Simulation summary

At the r²SCAN with independent particles and HSE06's gap level, Ti₂SnO₆ [P3̄1m, No. 162] (gap: HSE06, wavelength: 589, thickness: 500) shows a spread of the onset of absorption between polarisations of 0.03 eV, an absorption coefficient at 589 nm of 0.00 per μm, a limiting solar efficiency of a film 500 nm thick of 0.0 %, an electronic permittivity by independent particles of 5.14 and a Abbe number of 20.0.

At the DFT-r2SCAN level, Sc₇Ge₂Te₂ [Imm2, No. 44] shows a volume of 22.4 Å³/atom.

At the DFT-r2SCAN level, SrCa₂Si₂As₄ [C2/c, No. 15] shows a density of 3.86 g/cm³, an energy above competing phases of 13 meV/atom and a cohesive energy of 3.95 eV/atom.

According to DFT-r2SCAN, the (320) ordered Mg₀.₅Zn₀.₅O surface [Pna2₁, No. 33] has a surface energy of 1.36 J/m2.

At the DFT-r2SCAN level, the (202̄1) SmRhSn surface [P6̄2m, No. 189] shows a surface energy of 1.21 J/m2.

At the DFT-r2SCAN level, LaAgOTe [P4/nmm] shows a lattice thermal conductivity along a at 300 K by the Boltzmann equation in r2SCAN of 1.72 W/(m K), a lattice thermal conductivity along b at 300 K by the Boltzmann equation in r2SCAN of 1.72 W/(m K), a lattice thermal conductivity along c at 300 K by the Boltzmann equation in r2SCAN of 0.67 W/(m K), a free path beyond which half of the heat is carried at 300 K by the Boltzmann equation in r2SCAN of 3.2 nm, a mean lattice thermal conductivity with one isotope of each element at 300 K by the Boltzmann equation in r2SCAN of 1.37 W/(m K) and a share of the heat-carrying phonons' scattering that is by four-phonon collisions in r2SCAN at 300 K of 13.49 %.

At the DFT-PBEsol level, the (113) TiCuSiAs surface [P4/nmm, No. 129] shows a surface energy of 1.47 J/m2.

According to DFT-r2SCAN, the (201̄) Fe₅Co₄Ge surface [C2/m, No. 12] has a surface energy of 2.53 J/m2.